Computed values

Formula, Symmetry, Theory, Remark, Highest Γ-point phonon frequency [cm^-1]
ZnGaAlSeS2Te, P1, HISS, without LO-TO splitting, 445
La6P2Se3S, C2, DFT-PBEsol, without LO-TO splitting, 268